DFT results

Formula	Space group	System	Theory	Bulk elastic modulus [GPa]
Ce2Co2SiGeH2	P4mm	1 + 1 superlattice	MACE-MPA-0 (machine-learned potential)	95
Pt2Mo-type MoNi2	-	-	PET-OMat-S (machine-learned potential)	221